We ran PET-OMAD-S (machine-learned potential) on the Sc-Au-Zn compound Sc$_2$Au$_2$Zn$_3$ (C2/m, #12) and found that its B$_0$ is 104 GPa.
We ran Stillinger-Weber (force field) on Zn$_3$Cd$_3$S$_2$Te$_4$ (Pm, #6) and found that its B$_0$ is 58 GPa.
We ran r2SCAN on the Hf-Ta-Rh-Zn compound HfTa$_2$Rh$_3$Zn$_6$ (Cmm2, #35) and found that its B$_0$ is 150 GPa.
We ran PBEsol on K$_2$RbOCl (P4/mbm, #127) and found that its B$_0$ is 21 GPa.
We ran PET-MAD-S 1.6 (machine-learned potential) on lead mercury telluride (Pb$_5$HgTe$_6$) (C2/m, #12) and found that its B$_0$ is 38 GPa.
When NaGaTe2 (I-42d, tetragonal) is calculated with MACE-MPA-0 (machine-learned potential), the B$_0$ is 20 GPa.
When InPd2SbBi (C2/m) is calculated with PET-OMat-S (machine-learned potential), the B$_0$ is 82 GPa.
When Co$_6$BSn$_2$ (Fm$\bar{3}$m, #225) is calculated with PBEsol, the B$_0$ is 201 GPa.
We ran SevenNet-l3i5 (machine-learned potential) on PtSe (Fm-3m) and found that its B$_0$ is 137 GPa.
We ran r2SCAN on Nb5W3 (Cmmm) and found that its B$_0$ is 222 GPa.
When the Ni-Cu compound Ni$_5$Cu$_7$ (P3m1, #156) is calculated with SevenNet-0 (machine-learned potential), the B$_0$ is 151 GPa.
We ran PBEsol on Sn$_2$InPd$_2$RhY$_3$ (Amm2, #38) and found that its B$_0$ is 107 GPa.